Calculated properties

wurtzite AlN (P63mc), Hf on Al's site next to O on N's site, charge -1, spin 1/2, about Cs symmetry, nucleus: Al with 3 N at 1.94 to 1.96 Å, 2.7 Å from the atom with the most spin; DD-PBE0 on HSE06 geometries; e²qQ/h of ²⁷Al: -10.9 MHz; N↑ − N↓ in the atom's Voronoi cell: 0.111 electrons
theta-Al2O3 (C2/m), N on O's site next to a vacancy of Al, charge -3, spin 1/2, on the Al site with 4 O at a mean 1.77 Å and the O site with 3 Al at a mean 1.83 Å, about Cs symmetry, nucleus: Al with 5 O at 1.87 to 2.06 Å and 1 N at 1.92 Å, 1.92 Å from the atom with the most spin, mean of 2 alike; hybrid DFT (HSE06); e²qQ/h of ²⁷Al: -6.94 MHz; η_Q: 0.38; N↑ − N↓ in the atom's Voronoi cell: 0.001 electrons; s-projected spin magnetization within the atom's PAW sphere: -0.003 electrons; p-orbital spin population in the atom's PAW sphere: -0.002 electrons; d contribution to the site's PAW-sphere spin magnetisation: 0.003 electrons